DFT results

r2SCAN-D4//PBE0-D3(BJ) predicts that the gas-phase reaction AuMe3(thf) → AuMe3 + THF (thf: tetrahydrofuran) (remark: this method missed its lab check) has a bond dissociation enthalpy (BDE) at 298 K of 80.4 kJ mol⁻¹.
HSE06 predicts that substitutional F on the O site in amorphous Ga-Zn-O (Ga:Zn = 1:2) (oxygen position formerly bound to gallium (1.92 Å) and zinc (1.96, 1.99, 2.09 Å), electron chemical potential at the CBM, atomic references ½F2 and ½O2) (remark: a learned potential made the glass; not checked against measurements; one site in one model; includes a lasting rearrangement of the glass) has a formation energy of the defect in the +1 charge state of -0.65 eV.
r2SCAN+rVV10 with PBEsol's Born charges and ε∞ gives SrHfO3 (perovskite, 8 f.u.) with 1 Mg-for-Hf and 2 Ta-for-Hf substitutions (lowest arrangement found, stress-free, space group P-1, pseudocubic axes a ≤ b ≤ c, single domain at 0 K and fixed strain) (remark: not checked against measurements) an a-axis relative permittivity between −1 and +1 MV/cm of 31.9, a dielectric polarisation induced along a by a 1 MV cm⁻¹ field of 2.73 μC/cm2 and an a-axis stored energy density U at 1 MV/cm of 1.37 J/cm³.
r²SCAN gives Co at the (11-21)[1-100] symmetric tilt grain boundary in hcp Ru (one solute atom per 0.84 nm²) (remark: only its sign was checked against measurements; the host has moments that may be an artifact) a Δ(2γ_int) per solute atom in the Rice-Wang model, solute at its most stable site on either fracture surface (negative = embrittling) of -0.53 eV and a solute-induced change in work of separation, with the solute at its most stable site on either fracture surface of -0.10 J/m^2.